Calculated properties

Ni6 Si1 V1 [P4/mmm, #123]
functional: r2SCAN
V/N: 10.6 Å^3/atom

Ba2 P2 Sc1 [Ibam, #72]
functional: r2SCAN+rVV10
density of states at the Fermi energy: 0.69 per eV per atom

Au1 Ti2 Zn6 [Cmmm, #65]
functional: r2SCAN
total DOS at the Fermi energy calculated with SOC: 0.48 per eV per atom

Br6 Hg1 Pu1 [C2/m, #12]
functional: r2SCAN+rVV10
convex hull distance ΔE_hull: 48 meV atom⁻¹
atomisation energy per atom: 2.81 eV per atom
theoretical density: 5.90 g/cm^3
energy of formation including the spin-orbit interaction: -1.154 eV per atom

Al2 O18 Se6 Sr3 [R-3c, #167]
functional: HSE06
computed band gap: 5.39 eV

Rb2CaCdCl6 [Fm-3m]
functional: r2SCAN+rVV10
Bader partial charge averaged over Rb sites: 0.90 e
Bader partial charge averaged over Ca sites: 1.58 e
Bader partial charge averaged over Cd sites: 1.25 e
Bader partial charge averaged over Cl sites: -0.77 e

Cu1 Ni1 Pd6 [P4/mmm, #123]
functional: r2SCAN
site-projected magnetic moment of Ni: 1.10 Bohr magnetons

Ga1 Sc1 Te3 [Pnma, #62]
functional: r2SCAN+rVV10 shifted to the HSE06 gap
refractive index extrapolated to infinite wavelength: 3.02
high-frequency relative permittivity: 9.13
refractive index n (λ = 589 nm): 3.56
long-wavelength birefringence: 0.114
Δn(589 nm): 0.075
direct absorption onset at α = 1 μm⁻¹: 1.63 eV